Simulation summary

Q: What does r²SCAN-D4//PBE0-D3(BJ) give for the gas-phase reaction Al(CH3)2Br → Al(CH3)Br + CH3 (remark: not checked against measurements)?
A: The heat of reaction, ΔH, at 298 K is 317.3 kJ/mol.

Q: What does PBE0-D3(BJ)//ωB97X-D3(BJ) give for the gas-phase dissociative ionization e⁻ + BMe3(OH2) → BMe2(OH2) + CH3⁺ + 2 e⁻ (remark: not checked against measurements)?
A: The thermodynamic threshold (T = 0 K) is 14.10 eV.

Q: What does DFT-r2SCAN give for the (F$_\text{i}$–F$_\text{i}$) defect complex in 4H-SiC in P6$_3$mc, No. 186 (4H polytype, charge 0, C1 symmetry, local vibrational mode: the 2nd highest of 2, in a phonon gap)?
A: The mode KE fraction on one C (1.57 Å from defect F) is 0.45, the fraction of the mode's kinetic energy on the defect F atom nearest to C is 0.09, the mode KE fraction on one Si (1.67 Å from defect F) is 0.07, the fraction of the mode's kinetic energy on the defect F atom nearest to Si is 0.03, the kinetic energy fraction of the mode localized on a C atom near the defect is 0.03 and the mode KE fraction on one Si (1.83 Å from defect F) is 0.03.

Task: estimate the r²SCAN + T-matrix and Boltzmann transport result for an Y$_\text{Ga}$ center in β-Ga$_2$O$_3$ (neutral defects on octahedrally coordinated Ga sites at 1×10²⁰ cm⁻³) (remark: this method missed its lab check; the longest shear waves are probably too slow).
Answer: average inverse relaxation time for phonon-defect scattering at 1 THz (force-constant change ΔK only) 0.31 ns⁻¹

Task: estimate the RPBE//r²SCAN+rVV10 result for the reaction Me* + H* → CH4 (ligand's removal by adsorbed hydrogen; following CH4 → Me* + H*) on clean Ru(0001) (1.01 nm² surface cell) (remark: not checked against measurements).
Answer: reaction energy to the separated products -0.23 eV, reaction energy to the adsorbed products, before desorption 0.06 eV and desorption energy of the gas-phase product -0.29 eV

Task: estimate the optB88-vdW//r²SCAN+rVV10 result for the reaction Hf(NEtMe)4 → Hf(NEtMe)3* + NEtMe* (Hf(NEtMe)4 = tetrakis(ethylmethylamido)hafnium) at a full inhibitor layer of pyridine (bound by pyridine → C5H4N* + ½ H2; 4.7 per nm²), less one molecule per cell, on clean Cu(111) (1.48 nm² supercell) (remark: not checked against measurements; from a constrained structure, not a true saddle).
Answer: energy of the transition state with respect to the separated reactants 1.79 eV, reaction barrier from the adsorbed state 3.10 eV and TS energy on the inhibited surface relative to that on the uninhibited surface, each at its best site 2.89 eV

Q: What does r²SCAN-D4//ωB97X-D3(BJ) give for the gas-phase dissociative ionization e⁻ + HfCl4(PMe3) → HfCl4⁺ + PMe3 + 2 e⁻ (remark: not checked against measurements)?
A: The thermodynamic threshold (T = 0 K) is 12.24 eV.

Q: What does r²SCAN+rVV10 give for the polar Pca2₁ phase of ZrO$_2$ with 6.25 cat.% Gd and compensating vacancies on 1.56% of O sites ((001) thin film under +3% biaxial strain, one quasirandom Zr$_{30}$Gd$_2$O$_{63}$ supercell)?
A: The Z*(Gd), mean is 4.04 e, the Z*(Zr), mean is 5.34 e and the Z*(O), mean is -2.67 e.